{"compound": "rutile titanium dioxide", "system": "Ti-site vacancy (V_Ti), M_tot = 0 μ_B at q = -2, M_tot = 1 μ_B at q = -3, metastable state at q = -3", "method": "DD-r2SCAN + one-dimensional multiphonon theory with HSE06 coupling", "remark": "one charge is never the lowest (negative U); the carrier moves to other atoms on the way, and a lower barrier may exist; depends on the cell's size; such values missed their lab check badly, and real capture can be far faster", "σ_n (direct multiphonon, 300 K, q = -2) [cm²]": 4.2e-14}
{"compound": "rutile germania", "system": "Hg dopant on a Ge site (Hg_Ge), spin magnetic moments of 1 and 0 μB in charge states -1 and -2, respectively", "method": "r2SCAN + one-dimensional multiphonon theory with HSE06 coupling", "remark": "other routes probably dominate; such values missed their lab check badly, and real capture can be far faster", "σ_n (direct multiphonon, 300 K, q = -1) [cm²]": 9.1e-21}
{"compound": "4H-silicon carbide", "space_group": "No. 186", "system": "Cl-C pair (Cl_C–C_Si), hk pair with h on the C sublattice and k on the Si sublattice, net magnetic moment 1 μB when the charge is 0 and 0 μB when it is -1", "method": "r2SCAN + one-dimensional multiphonon theory with HSE06 coupling", "remark": "the same atoms are lower as another defect; depends on the cell's size; such values missed their lab check badly, and real capture can be far faster", "σ_n (direct multiphonon, 300 K, q = 0) [cm²]": 2.9e-15}
{"compound": "tetragonal STO", "system": "Mn dopant on a Ti site (Mn_Ti), spin magnetic moments of 4 and 5 μB in charge states -1 and -2, respectively", "method": "HISS + one-dimensional multiphonon theory with HSE06 coupling", "remark": "the carrier changes its orbital on the way; depends on the cell's size; may include a distortion of the host itself; such values missed their lab check badly, and real capture can be far faster", "σ_n (direct multiphonon, 300 K, q = -1) [cm²]": 1.2e-16}
{"compound": "HZO (HfZrO₄)", "space_group": "No. 7", "system": "H-Mg pair (Hᵢ–Mg_Hf), spin magnetic moments of 1 and 0 μB in charge states -2 and -3, respectively", "method": "DD-r2SCAN + one-dimensional multiphonon theory with HSE06 coupling", "remark": "one charge is never the lowest (negative U); a lower electronic state was found; the pair isn't bound at some charges; one vibration describes it poorly; the carrier moves to other atoms on the way, and a lower barrier may exist; the carrier changes its orbital on the way; the host also self-traps holes; other routes probably dominate; such values missed their lab check badly, and real capture can be far faster", "direct NMP hole capture cross section, 300 K, charge state -3 [cm²]": 1.7e-18}
{"compound": "IGZO (InGaZnO₄)", "space_group": "No. 10", "system": "N-Li pair (N_O–Li_Zn), ordered cation arrangement, O site bonded to 2 Ga and 2 Zn at 2.03 Å on average, net magnetization 1 μB (q = -1), 0 μB (q = -2)", "method": "HSE06 + one-dimensional multiphonon theory", "remark": "the pair isn't bound at some charges; from an extrapolated curve; other routes probably dominate; depends on where the coupling is taken; such values missed their lab check badly, and real capture can be far faster", "direct NMP hole capture cross section, 300 K, charge state -2 [cm²]": 6.3e-19, "direct NMP hole capture cross section, 150 K, charge state -2 [cm²]": 9.2e-20, "direct NMP hole capture cross section, 450 K, charge state -2 [cm²]": 3.5e-18, "C_p (300 K, direct multiphonon capture, defect charge q = -2 before capture) [cm³/s]": 5.1e-12, "thermal activation energy of σ_p near 300 K, hole capture by the defect in charge state -2 [eV]": 0.10}
{"compound": "wurtzite gallium nitride", "space_group": "No. 186", "system": "vacancy-O pair (V_N–O_N), spin magnetic moments of 1 and 0 μB in charge states +1 and 0, respectively", "method": "HSE06 + one-dimensional multiphonon theory", "remark": "such values missed their lab check badly, and real capture can be far faster", "σ_n (direct multiphonon, 300 K, q = +1) [cm²]": 2e-14, "σ_n (direct multiphonon, 150 K, q = +1) [cm²]": 4.7e-14, "σ_n (direct multiphonon, 450 K, q = +1) [cm²]": 1.1e-14, "electron capture coefficient C_n at room temperature by direct multiphonon capture, initial charge state +1 [cm³/s]": 5.1e-07, "local Arrhenius activation energy of the electron-capture cross-section σ_n at about 300 K, trap charge +1 before capture [eV]": -0.03}
{"compound": "alpha-aluminum oxide", "system": "vacancy-Y pair (V_O–Y_Al), spin magnetic moments of 1 and 0 μB in charge states -1 and -2, respectively", "method": "HSE06 + one-dimensional multiphonon theory", "remark": "the spin is unsure; such values missed their lab check badly, and real capture can be far faster", "σ_n (direct multiphonon, 300 K, q = -1) [cm²]": 1.1e-20, "σ_n (direct multiphonon, 150 K, q = -1) [cm²]": 9e-22, "σ_n (direct multiphonon, 450 K, q = -1) [cm²]": 4.9e-20, "electron capture coefficient C_n at room temperature by direct multiphonon capture, initial charge state -1 [cm³/s]": 2e-13, "local Arrhenius activation energy of the electron-capture cross-section σ_n at about 300 K, trap charge -1 before capture [eV]": 0.10}
{"compound": "monoclinic HfO2", "space_group": "P21/c", "system": "vacancy of Hf next to interstitial H, net spin 1 μB at charge 0 and 0 μB at charge -1", "method": "DD-r2SCAN + one-dimensional multiphonon theory with HSE06 coupling", "remark": "the host also self-traps holes; from an extrapolated curve; near or past the s-wave limit, so it only shows fast capture; such values missed their lab check badly, and real capture can be far faster", "direct NMP hole capture cross section, 300 K, charge state -1 [cm²]": 5.6e-14}
{"compound": "wurtzite aluminum nitride", "system": "vacancy-Ca pair (V_N–Ca_Al), spin magnetic moments of 1 and 0 μB in charge states -1 and -2, respectively", "method": "HSE06 + one-dimensional multiphonon theory", "remark": "depends on where the coupling is taken; such values missed their lab check badly, and real capture can be far faster", "σ_n (direct multiphonon, 300 K, q = -1) [cm²]": 7.5e-20, "σ_n (direct multiphonon, 150 K, q = -1) [cm²]": 1.8e-20, "σ_n (direct multiphonon, 450 K, q = -1) [cm²]": 1.4e-19, "electron capture coefficient C_n at room temperature by direct multiphonon capture, initial charge state -1 [cm³/s]": 1.6e-12, "local Arrhenius activation energy of the electron-capture cross-section σ_n at about 300 K, trap charge -1 before capture [eV]": 0.05}
{"compound": "diamond cubic silicon", "system": "N-Al pair (N_Si–Al_Si), spin magnetic moments of 0 and 1 μB in charge states 0 and -1, respectively", "method": "DD-r2SCAN + one-dimensional multiphonon theory with HSE06 coupling", "remark": "the carrier changes its orbital on the way; from an extrapolated curve; such values missed their lab check badly, and real capture can be far faster", "σ_n (direct multiphonon, 300 K, q = 0) [cm²]": 5.1e-16}
{"compound": "c-indium(III) oxide", "system": "Ir dopant on an In site (Ir_In), 6-coordinate In site, mean In–O bond length 2.18 Å, spin-only moments 1 μB (charge +1) and 0 μB (charge 0)", "method": "HISS + one-dimensional multiphonon theory with HSE06 coupling", "remark": "the carrier changes its orbital on the way; the host also self-traps holes; from an extrapolated curve; other routes probably dominate; such values missed their lab check badly, and real capture can be far faster", "direct NMP hole capture cross section, 300 K, charge state 0 [cm²]": 5.2e-24}
{"compound": "cubic boron nitride", "system": "interstitial H (Hᵢ), M_tot = 1 μ_B at q = 0, M_tot = 0 μ_B at q = -1, metastable state at q = -1", "method": "DD-r2SCAN + one-dimensional multiphonon theory with HSE06 coupling", "remark": "such values missed their lab check badly, and real capture can be far faster", "σ_n (direct multiphonon, 300 K, q = 0) [cm²]": 1e-13}
{"compound": "low quartz (silica)", "system": "C-Al pair (C_Si–Al_Si), spin magnetic moments of 1 and 0 μB in charge states 0 and -1, respectively", "method": "HSE06 + one-dimensional multiphonon theory", "remark": "the carrier changes its orbital on the way; one vibration describes it poorly; from an extrapolated curve; other routes probably dominate; near or past the s-wave limit, so it only shows fast capture; such values missed their lab check badly, and real capture can be far faster", "direct NMP hole capture cross section, 300 K, charge state -1 [cm²]": 3.8e-14, "direct NMP hole capture cross section, 150 K, charge state -1 [cm²]": 7.5e-14, "direct NMP hole capture cross section, 450 K, charge state -1 [cm²]": 2.6e-14, "C_p (300 K, direct multiphonon capture, defect charge q = -1 before capture) [cm³/s]": 2.2e-07, "thermal activation energy of σ_p near 300 K, hole capture by the defect in charge state -1 [eV]": -0.02}
{"compound": "cubic Y2O3", "space_group": "Ia-3", "system": "Cu on Y's site, on the Y site with 6 O neighbours at a mean 2.28 Å, net spin 1 μB at charge +1 and 2 μB at charge 0, in a metastable form at charge 0", "method": "DD-r2SCAN + one-dimensional multiphonon theory with HSE06 coupling", "remark": "the host also self-traps holes; from an extrapolated curve; such values missed their lab check badly, and real capture can be far faster", "direct NMP hole capture cross section, 300 K, charge state 0 [cm²]": 5.5e-16}
{"compound": "zincite (zinc oxide)", "system": "vacancy-In pair (V_Zn–In_Zn), spin magnetic moments of 1 and 0 μB in charge states 0 and -1, respectively", "method": "HSE06 + one-dimensional multiphonon theory", "remark": "from an extrapolated curve; near or past the s-wave limit, so it only shows fast capture; depends on where the coupling is taken; such values missed their lab check badly, and real capture can be far faster", "direct NMP hole capture cross section, 300 K, charge state -1 [cm²]": 2.4e-13, "direct NMP hole capture cross section, 150 K, charge state -1 [cm²]": 4.1e-13, "direct NMP hole capture cross section, 450 K, charge state -1 [cm²]": 2e-13, "C_p (300 K, direct multiphonon capture, defect charge q = -1 before capture) [cm³/s]": 2.2e-06, "thermal activation energy of σ_p near 300 K, hole capture by the defect in charge state -1 [eV]": -0.02}
{"compound": "hexagonal La2O3", "space_group": "P-3m1", "system": "Ti on La's site, net spin 1 μB at charge 0 and 0 μB at charge -1, in a metastable form at charge 0", "method": "DD-r2SCAN + one-dimensional multiphonon theory with HSE06 coupling", "remark": "the spin is unsure; a lower electronic state was found; one vibration describes it poorly; such values missed their lab check badly, and real capture can be far faster", "σ_n (direct multiphonon, 300 K, q = 0) [cm²]": 2.7e-17}
{"compound": "periclase (magnesium oxide)", "system": "B dopant on a Mg site (B_Mg), spin magnetic moments of 0 and 1 μB in charge states +1 and 0, respectively", "method": "HISS + one-dimensional multiphonon theory with HSE06 coupling", "remark": "from an extrapolated curve; near or past the s-wave limit, so it only shows fast capture; such values missed their lab check badly, and real capture can be far faster", "σ_n (direct multiphonon, 300 K, q = +1) [cm²]": 5.6e-13}
{"compound": "cubic gallium arsenide", "system": "vacancy-Be pair (V_As–Be_Ga), spin magnetic moments of 0 and 1 μB in charge states +2 and +1, respectively", "method": "r2SCAN + one-dimensional multiphonon theory with HSE06 coupling", "remark": "one charge is never the lowest (negative U); such values missed their lab check badly, and real capture can be far faster", "direct NMP hole capture cross section, 300 K, charge state +1 [cm²]": 5.9e-17}
{"compound": "monoclinic zirconium dioxide", "system": "N dopant on an O site (N_O), O site surrounded by 3 Zr atoms averaging 2.09 Å away, m_tot(q = +3) = 0 μB, m_tot(q = +2) = 1 μB, q = +3 not in its ground-state configuration", "method": "HSE06 + one-dimensional multiphonon theory", "remark": "one charge is never the lowest (negative U); a lower electronic state was found; the host also self-traps holes; the repulsion is overstated; such values missed their lab check badly, and real capture can be far faster", "direct NMP hole capture cross section, 300 K, charge state +2 [cm²]": 1.3e-19, "direct NMP hole capture cross section, 150 K, charge state +2 [cm²]": 3.3e-21, "direct NMP hole capture cross section, 450 K, charge state +2 [cm²]": 8e-19, "C_p (300 K, direct multiphonon capture, defect charge q = +2 before capture) [cm³/s]": 8.3e-13, "thermal activation energy of σ_p near 300 K, hole capture by the defect in charge state +2 [eV]": 0.13}
{"compound": "zinc-blende indium phosphide", "system": "P antisite on the In site (P_In), M_tot = 1 μ_B at q = +1, M_tot = 0 μ_B at q = 0, metastable state at q = 0", "method": "r2SCAN + one-dimensional multiphonon theory with HSE06 coupling", "remark": "such values missed their lab check badly, and real capture can be far faster", "σ_n (direct multiphonon, 300 K, q = +1) [cm²]": 1.9e-13}
{"compound": "beta-silicon nitride", "system": "interstitial Ta (Taᵢ), M_tot = 0 μ_B at q = -1, M_tot = 1 μ_B at q = -2, metastable state at q = -1", "method": "r2SCAN + one-dimensional multiphonon theory with HSE06 coupling", "remark": "one charge is never the lowest (negative U); a lower electronic state was found; the same atoms are lower as another defect; other routes probably dominate; depends on where the coupling is taken; such values missed their lab check badly, and real capture can be far faster", "σ_n (direct multiphonon, 300 K, q = -1) [cm²]": 3.4e-21}